Simulation summary

formula & symmetry & case & method & remark & surface formation energy [J m⁻²] \\
\hline
tetragonal HfCu₂(110) & I4/mmm, tetragonal & film thickness 6.9 Å & LDA & doubtful: it includes the strain energy of another functional's geometry & 1.88 \\
trigonal FeCo₃Pd₂(112̄0) & P3m1, trigonal & film thickness 5.2 Å & PBEsol & - & 2.20 \\
tetragonal Zr₄Zn₃Al(110) & P4/mmm, tetragonal & film thickness 8.6 Å & LDA & doubtful: it includes the strain energy of another functional's geometry & 1.88 \\
tetragonal RuCo₂Cu(100) & I4̄m2, tetragonal & film thickness 5.3 Å & r²SCAN & - & 2.38 \\
tetragonal RbK₂OsO₄(100) & I4̄m2, tetragonal & film thickness 12.7 Å & r2SCAN+rVV10 & doubtful: the reference from which the result counts may be unsound & 0.60 \\
trigonal Ba₆NiCu(112̄0) & P3̄1c, trigonal & film thickness 7.6 Å & PBEsol & - & 0.48 \\
tetragonal V₃P(110) & I4̄, tetragonal & film thickness 13.1 Å & HSE12s & doubtful: it includes the strain energy of another functional's geometry & 2.24 \\
orthorhombic HfGe(001) & Cmcm, orthorhombic & film thickness 9.6 Å & r2SCAN+D3(BJ)+SOC & doubtful: it includes the strain energy of another functional's geometry & 1.80 \\
tetragonal Y₃ScAg₂(101) & P4/mmm, tetragonal & film thickness 6.8 Å & HSE06 & doubtful: it includes the strain energy of another functional's geometry & 1.06 \\
ScSH & P-6m2 & (11-20) surface, 8.7 Å film & HSE06 & - & 1.21 \\
rhombohedral LiSbF₆(101̄0) & R3̄, rhombohedral & film thickness 4.5 Å & PBEsol+D3(BJ) & doubtful: it includes the strain energy of another functional's geometry & 1.48 \\
orthorhombic PtCu(110) & Pmc2₁, orthorhombic & film thickness 11.4 Å & HSE06 & doubtful: it includes the strain energy of another functional's geometry & 1.85 \\
monoclinic K₂HgTe₂(001) & C2/m, monoclinic & film thickness 8.4 Å & MS-PBEl & doubtful: it includes the strain energy of another functional's geometry & 0.02 \\
orthorhombic Hf₄O(010) & Fdd2, orthorhombic & film thickness 13.9 Å & r2SCAN+rVV10 & doubtful: it includes the strain energy of another functional's geometry & 2.90 \\
trigonal Ru₂Co(0001) & P3̄m1, trigonal & film thickness 6.3 Å & PBEsol & - & 2.67 \\
rhombohedral LaYPS(112̄0) & R3m, rhombohedral & film thickness 8.1 Å & r²SCAN & - & 1.31 \\